Computed values

Within r2SCAN meta-GGA, Sn dissolved in cubic Mo$_{3}$Si (space group Pm$\bar{3}$n) (Δμ$_{i}$ ≤ 0 and vacancy E$_{f}$ ≥ 0 as the only bounds on the rich limits, no limits from other compounds) (remark: this method missed its lab check; this route is in doubt) is found to have an equilibrium activation energy Q for diffusion via Mo vacancies in the Mo-rich limit, measured from its lowest-energy site of 7.03 eV and a Q (V_Mo mechanism, equilibrium, Si-rich, from the most stable site) of 4.83 eV.

Within rev-vdW-DF2, AlH3(N(CH3)3) adsorbed on Mo(110) precovered with 2.3 acac per nm² (1.75 nm² cell, acac: acetylacetonate) (remark: this method missed its lab check on clean surfaces; it may split as it lands; an adsorbed state may be short-lived; the layer has a lower arrangement that the search missed; the clean surface's cell may differ in width) is found to have an adsorption energy difference from the bare surface (positive if weaker) of 0.61 eV.

Within G0W0@ωB97X-D3(BJ)//ωB97X-D3(BJ), gaseous Rh(hfac)(C2H4) (name: (ethylene)(hexafluoroacetylacetonato)rhodium) (remark: not checked against measurements) is found to have a BE of occupied level 25 (levels counted from the highest, degeneracies grouped) of 20.2 eV, a BE of occupied level 26 (levels counted from the highest, degeneracies grouped) of 20.5 eV, a BE of occupied level 27 (levels counted from the highest, degeneracies grouped) of 21.1 eV, a BE of occupied level 28 (levels counted from the highest, degeneracies grouped) of 22.1 eV, a BE of occupied level 29 (levels counted from the highest, degeneracies grouped) of 23.8 eV and a BE of occupied level 30 (levels counted from the highest, degeneracies grouped) of 24.6 eV.

the reaction Ni(CH3N(CH2)CH2CH(CH3)O)(dmap)* → Ni(dmap)* + CH3N(CH2)CH2CH(CH3)O* on Ni(111) (dmap: 1-dimethylamino-2-propoxide) was studied in rev-vdW-DF2 (remark: this method missed its lab check; the barrier may be too low, as DFT didn't follow the whole path), where its activation energy from the adsorbed reactant equals 0.74 eV.

Within r2SCAN meta-GGA, an isolated 1.03 nm thick (100) slab of tetragonal Ta$_{2}$Si (space group I4/mcm) (10-layer slab, Si-terminated on both sides) (remark: not checked against measurements) is found to have a per-atom excess energy E$_{exc}$ vs. bulk (0 K, extra atoms vs. diamond Si) of 0.432 eV atom⁻¹ and a surface energy per nominal area at 0 K (excess atoms referenced to diamond-cubic Si) of 2.22 J/m2.

Within HSE06 hybrid DFT, the O$_\text{i}$ defect in ferroelectric orthorhombic HfO$_{2}$ (μ$_{tot}$(q = 0) = 0 μB, μ$_{tot}$(q = -1) = 1 μB) (remark: a lower electronic state was found; one charge is never the lowest (negative U); such barriers missed their lab check, and real ones can be far lower) is found to have a hole capture barrier E$_{b}$ (classical, CCD, initial charge state q = -1) of 0.00 eV.

The etch step (*O)3SiF + HF(g) + NH3(g) → (*O)2SiF2 + *OH + NH3(g) (HF breaking the Si-O back bond, with NH3 as the proton's relay; once the site has reacted with 1 HF) on bare (0001) surface of α-quartz SiO$_{2}$, capped by siloxane (Si–O–Si) bridges (1.44 nm² surface cell) was studied in r2SCAN+rVV10 (remark: one edge is a state of the slab's back), where its slab valence band maximum (VBM) including surface states, relative to vacuum, before reaction equals -8.63 eV, its E$_{LUMO}$ (slab, before reaction, vs. vacuum) equals -2.39 eV, its top of the slab's occupied states relative to vacuum at the end of the step, with any evolved gas removed equals -8.38 eV and its lowest unoccupied orbital energy ε$_{LUMO}$ of the slab relative to E$_{vac}$ (post-step, any volatile product removed) equals -2.44 eV.

Within HSE06 hybrid DFT, the Cd$_\text{Ge}$ defect in tetragonal GeO$_{2}$ (charge -1, spin 1/2, about D2h symmetry, nucleus: Ge with 6 O at 1.87 to 1.91 Å, 5.76 Å from the atom with the most spin, mean of 2 alike) is found to have an integrated spin magnetization in the atom's Voronoi volume of 0.000 electrons.